{"formula": "half-Heusler NiYSb", "xc": "DFT (r2SCAN)", "modulus of rigidity (Hill average) [GPa]": 60.80, "Hill Young's modulus E_H [GPa]": 151.2, "elastic stiffness constant C11 [GPa]": 203.6, "elastic stiffness constant C12 [GPa]": 45.25, "elastic stiffness constant C44 [GPa]": 50.92}
{"formula": "cubic intermetallic Ti5Ir3", "sg": "Im-3m, cubic", "xc": "DFT (PBEsol)", "Poisson's ratio (Voigt–Reuss–Hill average)": 0.366, "longitudinal wave speed c_L in a polycrystal [km/s]": 5.084, "transverse wave speed c_T in a polycrystalline solid [km/s]": 2.340, "Debye temperature from elastic constants [K]": 320.5}
{"formula": "ordered ScSbS0.5Te2.5", "case": "sheet", "xc": "DFT (PBEsol)", "remark": "doubtful", "ionization energy [eV]": 5.1}
{"formula": "monoclinic CdSr2GeN", "sg": "P2_1/m, monoclinic", "case": "(001) in-plane biaxial strain of -2%", "xc": "hybrid DFT (HSE06)", "near-Fermi-level density of states (DOS, window half-width ≈ 0.2 eV) [states/eV per atom]": 0.336, "direction-averaged in-plane stress σ_ip (positive for tension) [GPa]": -2.169}
{"formula": "tetragonal intermetallic V2TaMn3", "sg": "P4/mmm, tetragonal", "xc": "DFT (r2SCAN)", "near-Fermi-level density of states (DOS, window half-width ≈ 0.2 eV) [states/eV per atom]": 0.292}
{"formula": "GeSi5", "sg": "P3m1", "case": "+2.4% uniaxial strain along [11-20]", "xc": "DFT (r2SCAN)", "cell parameter a [angstrom]": 3.860, "c [angstrom]": 19.07, "mass density [g/cm³]": 2.833, "average nearest-neighbor distance [angstrom]": 2.366, "minimum first-shell coordination distance d_min of Si [angstrom]": 2.360, "maximum first-shell bond length around silicon [angstrom]": 2.418}
{"formula": "tetragonal MnK2Cl4Br2", "sg": "I4/mmm, tetragonal", "case": "-1.2% [001] uniaxial strain", "xc": "MACE-MPA-0 (machine-learned potential)", "elastic strain energy [meV/atom]": 0.172, "applied uniaxial stress (σ > 0 for tension) [GPa]": -0.161}
{"formula": "triclinic ordered Ga0.75Al0.25P0.5Sb0.25As0.25", "sg": "P1, triclinic", "case": "at 1 GPa", "xc": "hybrid DFT (HSE06)", "computed lowest direct bandgap [eV]": 1.074}
{"formula": "tetragonal intermetallic Gd6Cu2ZnAg3", "sg": "I4mm, tetragonal", "xc": "SevenNet-l3i5 (machine-learned potential)", "formation energy per atom [eV atom⁻¹]": -0.3}
{"formula": "triclinic GaAl2Zn3Au3Ti3", "sg": "P-1, triclinic", "case": "P-1-ordered, unlike-pair fraction 67%", "xc": "DFT (r2SCAN)", "cell volume per atom [Å³ per atom]": 16}
{"formula": "monoclinic VMoReSe5Te", "sg": "Cm, monoclinic", "case": "+3.6% shear deformation between [010] and [100]", "xc": "r2SCAN+D3(BJ)", "elastic strain energy [meV/atom]": 2.372, "stress in shear [GPa]": 0.995}
{"formula": "hexagonal palladium telluride Pd2Te", "sg": "P6_3/mmc, hexagonal", "xc": "DFT (r2SCAN)", "elastic stiffness constant C33 [GPa]": 145.7, "elastic stiffness constant C44 [GPa]": 49.30, "Poisson's ratio (Voigt–Reuss–Hill average)": 0.392, "longitudinal wave speed c_L in a polycrystal [km/s]": 4.011, "transverse wave speed c_T in a polycrystalline solid [km/s]": 1.688, "Debye temperature from elastic constants [K]": 211.0}
{"formula": "tetragonal scandium iron cobalt carbide ScFe2CoC", "sg": "P4/mmm, tetragonal", "xc": "SevenNet-l3i5 (machine-learned potential)", "softest optical mode frequency at q = 0 (negative if unstable) [cm-1]": -203.7}
{"formula": "monoclinic BiLa6SbO6", "sg": "Cm, monoclinic", "xc": "DFT (r2SCAN)", "formation energy per atom [eV atom⁻¹]": -3.1}
{"formula": "trigonal hafnium niobium sulfide HfNbS4", "sg": "P-3m1, trigonal", "xc": "DFT (r2SCAN)", "near-Fermi-level density of states (DOS, window half-width ≈ 0.4 eV) [states/eV per atom]": 0.348}
{"formula": "orthorhombic intermetallic Ti3Sn", "sg": "Cmcm, orthorhombic", "xc": "DFT (r2SCAN)", "near-Fermi-level density of states (DOS, window half-width ≈ 0.2 eV) [states/eV per atom]": 0.881}
{"formula": "cubic NbHfSrKO6", "sg": "F-43m, cubic", "xc": "DFT (r2SCAN)", "cell volume per atom [Å³ per atom]": 13}
{"formula": "Zr2Nb4Mo2Si3Ge", "sg": "C2", "xc": "N12", "computed E_g [eV]": 0.0}
{"formula": "tetragonal intermetallic RuNi2Pt2Pd", "sg": "P4/mmm, tetragonal", "xc": "PET-OMat-S (machine-learned potential)", "formation energy per atom [eV atom⁻¹]": 0.0}
{"formula": "tetragonal Lu2Ge2O7 (lutetium digermanate)", "sg": "P4_32_12, tetragonal", "xc": "DFT (PBEsol)", "remark": "without LO-TO splitting", "top zone-centre optical mode [cm-1]": 869}
{"formula": "monoclinic intermetallic Pt2Ni3Al5", "sg": "P2/m, monoclinic", "case": "+2.4% [001] uniaxial strain", "xc": "DFT (r2SCAN)", "near-Fermi-level density of states (DOS, window half-width ≈ 0.2 eV) [states/eV per atom]": 0.344, "elastic strain energy [meV/atom]": 2.777, "applied uniaxial stress (σ > 0 for tension) [GPa]": 2.578}
{"formula": "orthorhombic intermetallic PtPdAgIn", "sg": "Pmmm, orthorhombic", "xc": "WC", "near-Fermi-level density of states (DOS, window half-width ≈ 0.2 eV) [states/eV per atom]": 0.208}
{"formula": "CoRh", "sg": "Pnma", "xc": "DFT (PBEsol)", "near-Fermi-level density of states (DOS, window half-width ≈ 0.2 eV) [states/eV per atom]": 1.520, "spin polarization near the Fermi level [%]": 16.57, "modulus of rigidity (Hill average) [GPa]": 111.3, "Hill Young's modulus E_H [GPa]": 288.9, "maximum local spin moment [μB]": 1.648, "Poisson's ratio (Voigt–Reuss–Hill average)": 0.297}
{"formula": "Cr3Sn", "sg": "Pm-3n", "xc": "DFT (r2SCAN)", "near-Fermi-level density of states (DOS, window half-width ≈ 0.2 eV) [states/eV per atom]": 0.904, "modulus of rigidity (Hill average) [GPa]": 99.18, "Hill Young's modulus E_H [GPa]": 257.8, "elastic stiffness constant C11 [GPa]": 368.2, "elastic stiffness constant C12 [GPa]": 137.8, "elastic stiffness constant C44 [GPa]": 89.75}